First-principles data

* ordered Mg₀.₂₅Cd₀.₇₅O (P3m1), ε_[0001] = +0.5%, uniaxial: LDA strain energy 0.089 meV per atom, uniaxial tensile stress (negative in compression) 0.395 GPa
* HfTiSi2 (P21/m), -2.4% uniaxial strain along [001]: MACE-MPA-0 (machine-learned potential) strain energy 4.510 meV per atom, uniaxial tensile stress (negative in compression) -3.714 GPa
* ScIn3N4 (Pm-3m), -4.5% biaxial strain in the (001) plane, other dimensions held: PBE strain energy 70.92 meV per atom, mean biaxial stress (tension positive) -22.62 GPa
* rhombohedral Bi2Se3 (R-3m), +2% biaxial strain in the (0001) plane: optB88-vdW strain energy 5.664 meV per atom, mean biaxial stress (tension positive) 1.470 GPa
* ordered W₀.₅Mo₀.₅N (P6₃/mmc), ε_[11̄00] = +2%, uniaxial: MACE-MPA-0 (machine-learned potential) strain energy 6.598 meV per atom, uniaxial tensile stress (negative in compression) 10.44 GPa
* InGaAlP₃ (P3m1), +1.2% [11̄00]/[0001] shear strain: SevenNet-l3i5 (machine-learned potential) strain energy 0.314 meV per atom, shearing stress (τ) 0.373 GPa
* ZrMoS₄, 2D slab, in-plane strain: +1.2%, biaxial: optB88-vdW strain energy 3.932 meV per atom, mean in-plane 2D stress (positive = tensile) 1.493 N/m
* GaAl₃Sb₂As₂ (Pm), ε_[010] = +1%, uniaxial: r2SCAN strain energy 0.785 meV per atom, uniaxial tensile stress (negative in compression) 0.976 GPa
* AuCuAl₄ (Cccm), ε_[100] = +1.2%, uniaxial: MACE-MPA-0 (machine-learned potential) strain energy 0.904 meV per atom, uniaxial tensile stress (negative in compression) 1.442 GPa
* monoclinic HfO₂, (001) biaxial strain, ε = +3%: PBEsol strain energy 25.91 meV per atom, mean biaxial stress (tension positive) 12.10 GPa
* Au₃PdCu₄Sn₄ (Amm2), ε_[100] = -0.75%, uniaxial: PBE (remark: doubtful) strain energy 0.397 meV per atom
* Cs4HFBr2 (Cmmm), -3.6% biaxial strain in the (010) plane: PBE strain energy 8.595 meV per atom, mean biaxial stress (tension positive) -1.022 GPa
* ordered In₀.₅Ga₀.₅P (P3m1), under uniaxial strain of -3% in the [11̄00] direction, other dimensions fixed: GFN1-xTB (tight binding) strain energy 7.953 meV per atom, uniaxial tensile stress (negative in compression) -3.604 GPa
* LaTaO4 (I-4m2), +0.5% uniaxial strain along [110]: optB88-vdW strain energy 0.118 meV per atom, uniaxial tensile stress (negative in compression) 0.451 GPa
* In₂Ga₂As₃Sb (R3m), ε_[0001] = +1.5%, uniaxial: PBEsol strain energy 1.669 meV per atom, uniaxial tensile stress (negative in compression) 1.454 GPa
* ferroelectric LiTaO₃ (R3c), under uniaxial strain of +2% in the [112̄0] direction, other dimensions fixed: PET-MAD-S 1.6 (machine-learned potential) strain energy 2.909 meV per atom, uniaxial tensile stress (negative in compression) 4.378 GPa
* layered LiNbO₂, (112̄0) in-plane biaxial strain of +1%, no out-of-plane cell relaxation: PBEsol strain energy 1.865 meV per atom, mean biaxial stress (tension positive) 3.749 GPa
* SnGe3Se4 (C2/m), +0.5% biaxial strain in the (001) plane: PBEsol strain energy 0.403 meV per atom, mean biaxial stress (tension positive) 0.643 GPa
* AlPS₄ (P4̄2c), (001) biaxial strain, ε = +1%: PBE+D3(BJ) strain energy 0.820 meV per atom, mean biaxial stress (tension positive) 0.560 GPa
* Sr₂HfRuO₆ (I4/m), (100) in-plane biaxial strain of +2%, no out-of-plane cell relaxation: SevenNet-0 (machine-learned potential) strain energy 11.41 meV per atom, mean biaxial stress (tension positive) 6.610 GPa
* Co₃Ni₃Cd₂N₂ (Pmmm), ε_[100] = +3%, uniaxial: PET-OMat-S (machine-learned potential) strain energy 6.651 meV per atom, uniaxial tensile stress (negative in compression) 6.094 GPa
* ordered In₀.₅Al₀.₅N (P3m1), (0001) biaxial strain, ε = +1.5%: PET-OMat-S (machine-learned potential) strain energy 5.202 meV per atom, mean biaxial stress (tension positive) 4.111 GPa
* MgCd₂ZnO₄ (Pm), +3.6% [100]/[010] shear strain: r2SCAN strain energy 1.590 meV per atom, shearing stress (τ) 1.010 GPa
* TaNbAsP (Cm), +2.4% uniaxial strain along [010]: PBE strain energy 5.513 meV per atom, uniaxial tensile stress (negative in compression) 4.648 GPa
* 2H-WSe₂, (0001) in-plane biaxial strain of -3%, no out-of-plane cell relaxation: PET-OMAD-S+D3(BJ) (machine-learned potential) strain energy 29.92 meV per atom, mean biaxial stress (tension positive) -9.038 GPa
* cubic Ti₂C, (110) biaxial strain, ε = -1.6%: GFN1-xTB (tight binding) strain energy 5.893 meV per atom, mean biaxial stress (tension positive) -5.189 GPa
* zinc-blende InSb, ε_[001] = +0.5%, uniaxial: PBE strain energy 0.086 meV per atom, uniaxial tensile stress (negative in compression) 0.162 GPa
* Si₆C (R3m), ε_[112̄0] = -2.25%, uniaxial: Tersoff (force field) strain energy 4.823 meV per atom, uniaxial tensile stress (negative in compression) -4.063 GPa
* In₄P₂AsSb (Pm), ε_[001] = +0.75%, uniaxial: r2SCAN strain energy 0.390 meV per atom, uniaxial tensile stress (negative in compression) 0.594 GPa
* GaAl7As8 (C2/m), -0.75% uniaxial strain along [100]: GFN1-xTB (tight binding) (remark: doubtful: it relaxed to a cell whose proportions differ from the given one's by over 8%) strain energy 0.122 meV per atom, uniaxial tensile stress (negative in compression) -1.008 GPa
* ordered AlSb₀.₂₅P₀.₇₅ (P4̄3m), ε_[001] = +2%, uniaxial: GFN1-xTB (tight binding) strain energy 1.637 meV per atom, uniaxial tensile stress (negative in compression) 1.224 GPa
* PbGe4Se3Te2 (R3m), +2.4% biaxial strain in the (0001) plane: optB88-vdW strain energy 7.209 meV per atom, mean biaxial stress (tension positive) 1.700 GPa